{"compound": "trigonal RhSrAtO6", "space_group": "P312, trigonal", "method": "r²SCAN", "E(VB) − E(VB−1) [eV]": 0.01}
{"compound": "orthorhombic MgB2C2", "space_group": "Pnnm, orthorhombic", "method": "r²SCAN", "E(VB) − E(VB−1) [eV]": 0.19}
{"compound": "PrNdCl6", "space_group": "P-6", "method": "r2SCAN+rVV10", "E(VB) − E(VB−1) [eV]": 0.00}
{"compound": "tetragonal ZnRb2Cl2F2", "space_group": "I4/mmm, tetragonal", "method": "r²SCAN", "E(VB) − E(VB−1) [eV]": 0.14}
{"compound": "orthorhombic Cu2AgRbBr4", "space_group": "I222, orthorhombic", "method": "r2SCAN+rVV10", "E(VB) − E(VB−1) [eV]": 0.69}
{"compound": "LiSr2(CN2)I3", "space_group": "Fd-3m", "method": "r²SCAN", "E(VB) − E(VB−1) [eV]": 0.00}
{"compound": "ThCr2Si2-type Zn2BaP2", "method": "r²SCAN", "E(VB) − E(VB−1) [eV]": 0.13}
{"compound": "monoclinic Na2SrMgP2O8", "space_group": "P2_1/c, monoclinic", "method": "r²SCAN", "E(VB) − E(VB−1) [eV]": 0.00}
{"compound": "monoclinic hydrazinium pentazolate ((N2H5)(N5))", "space_group": "P2_1/c, monoclinic", "method": "r2SCAN+rVV10", "E(VB) − E(VB−1) [eV]": 0.00}
{"compound": "PbMgSn2Cl8", "space_group": "P2/m", "method": "r2SCAN+rVV10", "E(VB) − E(VB−1) [eV]": 0.34}
{"compound": "trigonal Au2Ca6N3Cl", "space_group": "P-3m1, trigonal", "method": "r²SCAN", "E(VB) − E(VB−1) [eV]": 0.00}
{"compound": "trigonal Ag2ErDyO4", "space_group": "P-3m1, trigonal", "method": "r²SCAN", "E(VB) − E(VB−1) [eV]": 0.00}
{"compound": "monoclinic MoVNaO6", "space_group": "Cm, monoclinic", "method": "r²SCAN", "E(VB) − E(VB−1) [eV]": 0.09}
{"compound": "rhombohedral SmKSeS", "space_group": "R3m, rhombohedral", "method": "r2SCAN+rVV10", "E(VB) − E(VB−1) [eV]": 0.00}
{"compound": "CuGaTeS", "space_group": "Cc", "method": "r²SCAN", "E(VB) − E(VB−1) [eV]": 0.08}
{"compound": "monoclinic V2Na5N5", "space_group": "C2/m, monoclinic", "method": "r²SCAN", "E(VB) − E(VB−1) [eV]": 0.01}